Computed values

Mg15ZnO16 (Im-3m) was studied in r2SCAN+rVV10, where its bulk modulus equals 171 GPa.
AuCrO2 (R-3m, rhombohedral) was studied in DFT-r2SCAN, where its bulk modulus equals 183 GPa.
Within r2SCAN+rVV10, LiAl6Sb6Br (Pmn21) is found to have a bulk modulus of 47 GPa.
Li2HgSnTe4 (I-42m, tetragonal) was studied in r2SCAN+rVV10, where its bulk modulus equals 29 GPa.
Pt2Hf7N6 (P63/mmc, hexagonal) was studied in DFT-r2SCAN, where its bulk modulus equals 220 GPa.
Ni3CuZn4 (P4/mmm, tetragonal) was studied in DFT-r2SCAN, where its bulk modulus equals 161 GPa.
Hf6Al3Ge4Si3Te2 (I-4m2, tetragonal) was studied in r2SCAN+rVV10, where its bulk modulus equals 104 GPa.
SnB3O6 (Pa-3, cubic) was studied in DFT-r2SCAN, where its bulk modulus equals 9 GPa.